Calculated properties

CsGdMnSe3 in Cmcm, #63, at 600 K
functional: r2SCAN+rVV10
lattice thermal conductivity (k_L): 0.72 W m-1 K-1
lattice thermal conductivity κ_l in the absence of isotopic disorder: 0.73 W m-1 K-1
κ_ph with boundary scattering for 100 nm grains: 0.63 W m-1 K-1
phononic thermal diffusivity: 0.54 mm²/s
volumetric heat capacity at constant volume: 1.34 MJ/(m³ K)
heat-capacity-weighted anharmonic linewidth-to-frequency ratio in percent: 4.3

Ba3ZrSn2O9 in P-3m1, #164
functional: DFT-r2SCAN
single-axis rms displacement u_rms (Ba, 298 K): 0.076 Å
single-axis rms displacement u_rms (Zr, 298 K): 0.053 Å
single-axis rms displacement u_rms (Sn, 298 K): 0.050 Å
single-axis rms displacement u_rms (O, 298 K): 0.088 Å

ZnIn2SeS3 in P1, #1, conduction electrons
functional: r2SCAN + spin-orbit coupling
thermoelectric power at 600 K and a carrier density of 1e+18 cm⁻³: -382 μV/K
thermoelectric power at 600 K and a carrier density of 1e+19 cm⁻³: -194 μV/K
thermoelectric power at 600 K and a carrier density of 1e+20 cm⁻³: -64 μV/K

HgZn2Se3 in Cc, #9
functional: r2SCAN and r2SCAN+rVV10
remark: signs depend on the cell's orientation
linear electro-optic coefficient r42: 3.25 pm/V
linear electro-optic coefficient r13: 3.15 pm/V
linear electro-optic coefficient r31: 1.01 pm/V
linear electro-optic coefficient r53: -0.72 pm/V